α-PbO2-type titanium dioxide, arsenic at the titanium position (AsTi), 1 in 8 by optB88-vdW (remark: doubtful: it includes the strain energy of another functional's geometry) → substitution energy 8.02 eV
FeIrTi2 [No. 225], neutral oxygen interstitial (O_i), 32-atom cell, from the pure elements by r2SCAN → formation energy -2.52 eV
(100) strontium selenite surface [No. 11], 16.9 Å film by r2SCAN → ionization potential 5.32 eV
(10-10) Co5Mo surface [No. 189], 15.1 Å film by r²SCAN+rVV10 (remark: doubtful) → work function 4.62 eV
HfS2SeTaTe5Ti2 [No. 6] by mBEEF → density of states within about 0.4 eV of the Fermi level 0.432 states/eV per atom
(11-20) Br6MgRbSb surface [No. 149], 14.1 Å film by HSE06 → electron affinity 3.52 eV
Ga2Y3Zn [No. 164], neutral missing yttrium atom (VY) (next to 7 Ga and 1 Zn), 36-atom cell by r2SCAN → density of states within about 0.4 eV of the Fermi level 0.558 states/eV per atom
CaIrNi [No. 12], neutral antisite nickel on the iridium sublattice (NiIr), 36-atom cell, from the pure elements by HSE06 (remark: doubtful: it includes the strain energy of another functional's geometry) → formation energy 0.74 eV
(10-10) Co2Rh7 surface [No. 162], 7.9 Å film by HSE06 (remark: not the ground state) → computed band gap 0.00 eV
GaLaNi [No. 194] by PBEsol → density of states within about 0.4 eV of the Fermi level 0.893 states/eV per atom
(010) AuSbSnTe3 surface [No. 11], 4.3 Å film by HSE06 → computed band gap 1.25 eV
NiRu2V [No. 123] by HSE06 → density of states within about 0.4 eV of the Fermi level 0.586 states/eV per atom